1. HfNb3AuIn (P1, triclinic): rMS-RPBEl density of states within about 0.4 eV of the Fermi level 0.778 states/eV per atom
2. Ni9Cu2Ag (C2/m): optB88-vdW density of states within about 0.4 eV of the Fermi level 1.316 states/eV per atom, spin polarisation near the Fermi level -54.76 %, largest spin moment on one atom 0.622 μB
3. AlSnSe2 (I4/mcm, tetragonal): PBEsol density of states within about 0.4 eV of the Fermi level 0.291 states/eV per atom, shear modulus (Hill average) 14.24 GPa, Young's modulus (Hill average) 38.07 GPa, elastic constant C11 65.36 GPa, elastic constant C12 36.20 GPa, elastic constant C13 11.75 GPa
4. Hg3Cu (Pm-3m, cubic): PBEsol density of states within about 0.4 eV of the Fermi level 0.351 states/eV per atom, highest zone-centre vibration of the computed cell 139.9 cm⁻¹
5. MnNi (Pmma, orthorhombic), on the lattice of MnPt: LDA density of states within about 0.4 eV of the Fermi level 0.928 states/eV per atom, largest spin moment on one atom 3.540 μB
6. Ta5W (Cmmm, orthorhombic): r²SCAN density of states within about 0.4 eV of the Fermi level 1.063 states/eV per atom
7. Y5N (C2/m, monoclinic): r²SCAN density of states within about 0.4 eV of the Fermi level 1.077 states/eV per atom
8. MoN (Pnma, orthorhombic): OFR2 density of states within about 0.4 eV of the Fermi level 0.407 states/eV per atom
9. Ba2SrMgAg2 (I4/mmm, tetragonal): PBEsol density of states within about 0.4 eV of the Fermi level 0.825 states/eV per atom, shear modulus (Hill average) 12.66 GPa, Young's modulus (Hill average) 32.51 GPa, highest zone-centre vibration of the computed cell 155.1 cm⁻¹, energy of mixing from Ba3MgAg2 and Sr3MgAg2 in the P4/mmm structure -3.204 meV/atom, Poisson's ratio (Hill average) 0.284
10. CuZn3Te4 (P-43m, cubic): PBEsol density of states within about 0.4 eV of the Fermi level 0.423 states/eV per atom, shear modulus (Hill average) 16.60 GPa, Young's modulus (Hill average) 45.14 GPa, highest zone-centre vibration of the computed cell 187.9 cm⁻¹, Poisson's ratio (Hill average) 0.359, longitudinal speed of sound in a polycrystal 3.563 km/s
11. Y3N2 (C2/m, monoclinic): BLYP density of states within about 0.4 eV of the Fermi level 0.427 states/eV per atom
12. MnP2 (P6/mmm): r²SCAN (remark: not the ground state) density of states within about 0.4 eV of the Fermi level 0.576 states/eV per atom, highest zone-centre vibration of the computed cell 194.4 cm⁻¹, largest spin moment on one atom 4.174 μB
13. SrCu2Al9 (P6/mmm, hexagonal): PBEsol density of states within about 0.4 eV of the Fermi level 0.407 states/eV per atom
14. Sc3Ru2Au (P4/mmm, tetragonal): vdW-DF2 density of states within about 0.4 eV of the Fermi level 0.453 states/eV per atom
15. Ca4Cd (P-1): vdW-DF3-opt1 density of states within about 0.4 eV of the Fermi level 1.028 states/eV per atom
16. BaSr2Ca3 (P4/mmm): PBEsol density of states within about 0.4 eV of the Fermi level 1.457 states/eV per atom
17. AuZnAl4 (I41/amd, tetragonal): LDA density of states within about 0.4 eV of the Fermi level 0.234 states/eV per atom
18. Al2B5N6P (R3m), +3% biaxial strain in the (0001) plane: PBEsol density of states within about 0.4 eV of the Fermi level 0.031 states/eV per atom, energy relative to the unstrained cell 22.39 meV/atom, mean in-plane stress, positive in tension 14.77 GPa
19. LiCaRuGa3 (R3m, rhombohedral): PBEsol density of states within about 0.4 eV of the Fermi level 0.512 states/eV per atom, highest zone-centre vibration of the computed cell 349.1 cm⁻¹, energy of mixing from Ca2RuGa3 and Li2RuGa3 in the R-3m structure -1.657 meV/atom
20. HfMoTiN3 (P-3m1, trigonal): HSEsol density of states within about 0.4 eV of the Fermi level 0.367 states/eV per atom
21. NbVN2 (P-6, hexagonal): PBEsol density of states within about 0.4 eV of the Fermi level 0.205 states/eV per atom, shear modulus (Hill average) 235.7 GPa, Young's modulus (Hill average) 574.3 GPa, elastic constant C11 608.1 GPa, elastic constant C12 220.8 GPa, elastic constant C13 142.1 GPa
22. Ta3Pb (Cmmm): HSE06 (remark: doubtful) density of states within about 0.4 eV of the Fermi level 0.594 states/eV per atom
23. SnW4S3Se7 (P3m1, trigonal): LDA density of states within about 0.4 eV of the Fermi level 0.468 states/eV per atom
24. Pd9AlIn2 (Immm), +2.4% biaxial strain in the (001) plane: r²SCAN+SOC density of states within about 0.4 eV of the Fermi level 0.489 states/eV per atom
25. Ti3AlN (Pm-3m, cubic): OFR2 density of states within about 0.4 eV of the Fermi level 0.980 states/eV per atom
26. FeRuPt4 (Cmmm, orthorhombic): HSEsol density of states within about 0.4 eV of the Fermi level 0.459 states/eV per atom, spin polarisation near the Fermi level 7.51 %, largest spin moment on one atom 3.715 μB
27. La2Cr4SiGe3C2 (I4mm, tetragonal): rev-vdW-DF2 density of states within about 0.4 eV of the Fermi level 0.721 states/eV per atom, spin polarisation near the Fermi level 4.40 %, largest spin moment on one atom 1.247 μB
28. BaSrRu4Ge2AsP (Amm2): AM05 density of states within about 0.4 eV of the Fermi level 0.482 states/eV per atom
29. Sn7Ge4Si (P3m1, trigonal): HSE06 density of states within about 0.4 eV of the Fermi level 0.065 states/eV per atom
30. AlB2-type NbB2 (P6/mmm, hexagonal): r²SCAN+rVV10 density of states within about 0.4 eV of the Fermi level 0.332 states/eV per atom
31. TiCrRu6 (P4/mmm, tetragonal): rMS-RPBEl density of states within about 0.4 eV of the Fermi level 1.069 states/eV per atom
32. CdTlCl (P4/nmm, tetragonal): r²SCAN density of states within about 0.4 eV of the Fermi level 0.117 states/eV per atom, highest zone-centre vibration of the computed cell 112.3 cm⁻¹